barium zinc fluoride (BaZnF<sub>4</sub>) (Cmc2<sub>1</sub>), electron self-trapping / DFT-r2SCAN / E<sub>ST</sub> 0.46 eV / trap level below the conduction band edge 2.93 eV / lattice deformation energy 2.47 eV / hopping energy barrier E<sub>hop</sub> 0.45 eV
ordered Ge<sub>0.5</sub>Si<sub>0.5</sub>S<sub>2</sub> (I-4), native Ge interstitial, optimal growth conditions for forming the defect / r2SCAN with HSE06 band edges (remark: further charges may be stable) / formation energy at the VBM for charge state -2 7.82 eV
strontium dodecahydro-closo-dodecaborate (SrB<sub>12</sub>H<sub>12</sub>) (P31c), (11-20) slab, H (out of BH<sub>2</sub>) termination above H (out of BH), H, B (out of BH), BH, B, BH (out of BH<sub>2</sub>) and BH, from the bulk band edges / DFT-r2SCAN / EA 1.71 eV
(10-1)-oriented Ba<sub>2</sub>S<sub>2</sub>SiTe<sub>2</sub> surface (P2<sub>1</sub>/m), Ba termination above Te, from the bulk band edges / DFT-HSE06 / EA 2.14 eV